Q: What does r2SCAN+rVV10 give for a free-standing (100) film of 6 cation layers cut from monoclinic (P21/c) HfO2 (with 1 × (3 O replaced by 2 N) on each face per 27 Å² cell) (remark: not checked against measurements)?
A: The absolute vacuum-level difference between the two surfaces is 0.00 eV.

Task: estimate the r2SCAN+rVV10 result for a free-standing (001) slab of tetragonal (P42/nmc) Hf0.5Zr0.5O2 with 6 cation layers (indexed on a 3.6 × 3.6 × 5.2 Å cell, Hf and Zr in alternate planes, with 1 × (O replaced by NH) on each face per 26 Å² cell) (remark: not checked against measurements; it may have no barrier to the lower form; sensitive to the arrangement of H; only metastable).
Answer: absolute vacuum-level difference between the two surfaces 0.00 eV

Q: What does r2SCAN+rVV10 give for a free-standing (100) film of 6 cation layers cut from body-centred tetragonal (P42/mnm) AlN (indexed on a 5.3 × 5.3 × 3.1 Å cell, 2×1 cell, with 3 H2O taken up on each face per 33 Å² cell) (remark: not checked against measurements; sensitive to the arrangement of H)?
A: The absolute vacuum-level difference between the two surfaces is 0.00 eV and the change in ionization potential relative to the bare film (from the bulk VBM, averaged over both surfaces) is -0.73 eV.

Q: What does r2SCAN on r2SCAN+rVV10 geometries give for a free-standing α-PbO2-type (Pbcn) GeO2(001) slab with 6 cation layers (indexed on a 4.3 × 5.3 × 4.8 Å cell, 2×1 cell, with 5 H2O taken up on each face per 46 Å² cell) (remark: not checked against measurements; some molecules are loosely bound and turn easily; sensitive to the arrangement of H)?
A: The absolute vacuum-level difference between the two surfaces is 0.00 eV.

Task: estimate the r2SCAN on r2SCAN+rVV10 geometries result for a free-standing (01-11) La2O3 slab (hexagonal, P-3m1) comprising 6 cation layers (indexed on a 3.9 × 3.9 × 6.1 Å cell, 2×1 cell, with 3 NH3 taken up on each face per 55 Å² cell) (remark: not checked against measurements; some molecules are loosely bound and turn easily; sensitive to the arrangement of H).
Answer: absolute vacuum-level difference between the two surfaces 0.00 eV

Q: What does PBEsol on r2SCAN+rVV10 geometries give for a free-standing (101) slab of monoclinic (P21/c) ZrO2 with 8 cation layers (with 2 H2O taken up on each face per 42 Å² cell) (remark: not checked against measurements; sensitive to the arrangement of H)?
A: The absolute vacuum-level difference between the two surfaces is 0.00 eV.

Q: What does r2SCAN on r2SCAN+rVV10 geometries give for an isolated slab of 6 cation layers cleaved from bulk Fm-3m fluorite CeO2 parallel to (100) (with 1 × (O replaced by NH) on each face per 29 Å² cell) (remark: not checked against measurements; sensitive to the arrangement of H)?
A: The absolute vacuum-level difference between the two surfaces is 0.00 eV.

Q: What does LDA on r2SCAN+rVV10 geometries give for a free-standing (110) film of 10 cation layers cut from zinc blende (F-43m) GaN (indexed on a 4.5 × 4.5 × 4.5 Å cell, 2×2 cell, with 6 H2O taken up on each face per 57 Å² cell) (remark: not checked against measurements; some molecules are loosely bound and turn easily; sensitive to the arrangement of H)?
A: The absolute vacuum-level difference between the two surfaces is 0.01 eV.